Simulation summary

cubic Li3Bi [Fm-3m], neutral vacancy on the Bi sublattice, Li-rich case, periodic cell with 32 atoms by WC (remark: doubtful: it includes the strain energy of another functional's geometry) -> defect formation enthalpy ΔH_f 0.8 eV
Ni2AlO4 [I4_1/amd], Fe-for-Ni substitution, substituted fraction x = 1/8 by DFT (PBE) (remark: not the ground state) -> unit cell dimension a 5.751 angstrom, c-axis lattice parameter 8.332 angstrom, average distance from the impurity site to the 6 nearest atoms 2.032 angstrom, relative change in volume per atom 1.005 %